Calculated properties

Crystal & Functional & C-H separation at the saddle point for the dissociating bond [Å] & ν_imag of the transition state (magnitude, slab frozen) [cm^-1] & Total net Bader charge of the adsorbed species in the TS geometry [e] & Zero-point energy contribution to the forward activation barrier [eV] \\
\hline
elementary step CH₃C(C)CHC(CH₂)CH₂* + * → CH₃C(C)CC(CH₂)CH₂* + H* on Ru(101̄5) & rev-vdW-DF2 & 1.64 & 846 & -1.19 & -0.19 \\
elementary step CH₂CCH* + * → CHCCH* + H* on Mo(110) & rev-vdW-DF2 & 1.44 & 908 & -1.65 & -0.17 \\